{"formula": "elementary step *MoCl5 + *SiH3 → *MoCl4 + *SiH3Cl on the Mo(111) surface", "xc": "RPBE//rev-vdW-DF2", "remark": "this method puts whole depositions too far uphill", "reaction energy (each species adsorbed separately) [eV]": 1.20}
{"formula": "elementary step RuO3(OH)* + * → RuO4* + H* on Ru(10-15)", "xc": "RPBE//rev-vdW-DF2", "remark": "this method puts whole depositions too far uphill", "reaction energy (each species adsorbed separately) [eV]": -0.10}
{"formula": "reaction H2* + Br* → HBr* + H* on Si-terminated hexagonal MoSi2(10-11)", "xc": "rev-vdW-DF2", "remark": "not checked against measurements; the surface itself rearranges", "reaction energy (each species adsorbed separately) [eV]": 0.78}
{"formula": "amorphous SiO2 with 4.1 OH/nm²", "case": "reaction [C4H12NSi]* + Ru(dmbd)(CO)3 → [C4H12NSi]Ru(dmbd)(CO)2* + CO (Ru(dmbd)(CO)3 = tricarbonyl(2,3-dimethylbutadiene)ruthenium) at a full inhibitor layer of bis(dimethylamino)dimethylsilane (bound by SiMe2(NMe2)2 + H* → SiC4H12N* + C2H7N; 2.1 per nm²), in-plane cell area 1.45 nm²", "xc": "ωB97M-V//r²SCAN+rVV10", "remark": "not checked against measurements; one patch of a glass that a learned potential made; the slab has a lower form", "reaction energy (from the separated reactants to the adsorbed products) [eV]": 0.20, "reaction energy (from the separated reactants to the separated products) [eV]": 0.38}
{"formula": "Rh(CH2CHCHCH2)* + O* → Rh(CH2CHCCH2)* + OH* on Rh(111)", "xc": "rev-vdW-DF2", "remark": "this method puts whole depositions too far uphill", "reaction energy (each species adsorbed separately) [eV]": 0.15}
{"formula": "the reaction HCOO* → CO2* + H* on Ir(111)", "xc": "RPBE//rev-vdW-DF2", "remark": "not checked against measurements", "reaction energy (each species adsorbed separately) [eV]": -0.28}
{"formula": "elementary step C2H5* + * → C2H4* + H* on Cu(111)", "xc": "rev-vdW-DF2", "remark": "not checked against measurements", "reaction energy (each species adsorbed separately) [eV]": 0.10}